Computed values

formula  space group  case  functional  remark  result
YPd2Sb  P63/mmc, #194  -  PBEsol  -  density of states within about 0.2 eV of the Fermi level 0.630 states/eV per atom; shear modulus (Hill average) 41.35 GPa; Young's modulus (Hill average) 111.4 GPa; elastic constant C11 194.1 GPa; elastic constant C12 112.1 GPa; elastic constant C13 84.14 GPa
Ta7Se12  C2/m, #12  nanosheet, 2 layers thick  r²SCAN+D3(BJ)  -  density of states within about 0.2 eV of the Fermi level 0.447 states/eV per atom
NiCuZnAl(110)  P4mm, #99  6.1 Å thick layer  r2SCAN  doubtful  density of states within about 0.2 eV of the Fermi level 0.361 states/eV per atom
PdNi4  -  slab model of the (100) surface, roughly 7 Å in thickness, a {211} face of the cubic parent, outermost nickel substituted with platinum  PBEsol  -  density of states within about 0.2 eV of the Fermi level 1.739 states/eV per atom; spin polarisation near the Fermi level -60.61 %; largest spin moment on one atom 0.758 μB
Pd2AuZn(110)  Fm-3m, #225  4.4 Å thick layer  PBEsol  -  density of states within about 0.2 eV of the Fermi level 0.338 states/eV per atom
CaNi4Si2  P42/mnm  (001) surface, 7.2 Å film  SCAN+rVV10  -  density of states within about 0.2 eV of the Fermi level 0.575 states/eV per atom
Ti10Sn7(10-10)  P-31m, #162  14.1 Å thick layer  r2SCAN  -  density of states within about 0.2 eV of the Fermi level 1.001 states/eV per atom
TiAl2  Pmmn, #59  -  HSEsol  -  density of states within about 0.2 eV of the Fermi level 0.438 states/eV per atom
ScZr8  -  (10-10) film, about 7 Å thick ({11-20} on the underlying hexagonal axes), with Hf for the outermost Zr  HSE06  -  density of states within about 0.2 eV of the Fermi level 1.302 states/eV per atom
V2CoNiSi2(11-20)  R-3m, #166  7.6 Å thick layer  PBEsol  -  density of states within about 0.2 eV of the Fermi level 0.750 states/eV per atom; spin polarisation near the Fermi level -8.83 %; largest spin moment on one atom 1.685 μB
TaV4Ga3(010)  Immm, #71  10.3 Å thick layer  HISS  -  density of states within about 0.2 eV of the Fermi level 0.506 states/eV per atom
Hf2Ir  I4/mmm  (001) surface, 5.2 Å film  PBEsol  -  density of states within about 0.2 eV of the Fermi level 0.775 states/eV per atom
NbV4Mn5(101)  P4/mmm, #123  11.3 Å thick layer  HSE06  -  density of states within about 0.2 eV of the Fermi level 0.332 states/eV per atom
Mg2Sc3Pd4  -  slab model of the (0001) surface, ~9 Å thick, indexed on the ordered crystal's axes, outermost Sc replaced by Hf  r2SCAN  -  density of states within about 0.2 eV of the Fermi level 0.785 states/eV per atom
HfRuSi(100)  Pnma, #62  6.4 Å thick layer  HSE06  -  density of states within about 0.2 eV of the Fermi level 0.410 states/eV per atom
MoRuNi  P21/m, #11  -  r2SCAN  -  density of states within about 0.2 eV of the Fermi level 0.731 states/eV per atom
Bi2SbTe  R-3m, #166  -  r2SCAN  -  density of states within about 0.2 eV of the Fermi level 0.626 states/eV per atom; mean Fermi velocity 10.16 10⁵ m/s
ordered Sn1.5Ge2.5C  Imm2, #44  -  r2SCAN  -  density of states within about 0.2 eV of the Fermi level 0.154 states/eV per atom
4H-Ag(11-20)  -  5.7 Å thick layer  SCC-DFTB (tight binding)  -  density of states within about 0.2 eV of the Fermi level 0.395 states/eV per atom
SrCa2Au  P4mm  -  PBEsol  -  density of states within about 0.2 eV of the Fermi level 0.887 states/eV per atom; mean Fermi velocity 3.465 10⁵ m/s; shear modulus (Hill average) 12.76 GPa; Young's modulus (Hill average) 32.90 GPa; elastic constant C11 51.11 GPa; elastic constant C12 14.37 GPa
AuBi2As  -  slab model of the (11-20) surface, ~10 Å thick, indexed on the ordered crystal's axes, outermost Au replaced by Ag  v2-sregTM  -  density of states within about 0.2 eV of the Fermi level 0.417 states/eV per atom
HfZrSn(10-10)  P-62m, #189  20.0 Å thick layer  HSE06  -  density of states within about 0.2 eV of the Fermi level 0.477 states/eV per atom
NbWMo2(110)  F-43m, #216  6.7 Å thick layer  PBEsol  -  density of states within about 0.2 eV of the Fermi level 1.085 states/eV per atom
Mo2RhNi(110)  Pmmm, #47  4.4 Å thick layer  vdW-DF-cx  -  density of states within about 0.2 eV of the Fermi level 1.043 states/eV per atom